DFT results

Crystal & Symmetry & System & Method & Remark & Isotropic hyperfine parameter a for ¹⁸³W [MHz] \\
\hline
monoclinic hafnium dioxide & #14 & W–La defect pair (W_Hf–La_Hf), charge -2, spin 3/2, about C1 symmetry, nucleus: W with 6 O at 2.03 to 2.20 Å, part of the defect and with the most spin & PBEsol on HSE06 geometries & transition-metal guests' couplings missed their lab check; much of the isotropic part may be the PAW potential's error; the PAW potential made test molecules' isotropic parts too large; the orbital term is left out, and may be large; the isotropic part lacks core polarization & -96.4 \\
ordered Hf₀.₅Zr₀.₅O₂ & #7 & W–La defect pair (W_Hf–La_Hf), polar orthorhombic phase, Hf and Zr in alternate (001) planes, charge -2, spin 3/2, about C1 symmetry, nucleus: W with 6 O at 2.07 to 2.19 Å, part of the defect and with the most spin & PBEsol on HSE06 geometries & transition-metal guests' couplings missed their lab check; much of the isotropic part may be the PAW potential's error; the PAW potential made test molecules' isotropic parts too large; the orbital term is left out, and may be large; the isotropic part lacks core polarization & -69.0 \\